First-principles data

According to DFT-LDA, hcp Cu (+2% (0001) biaxial strain) (remark: doubtful) has a strain energy of 8.797 meV/atom.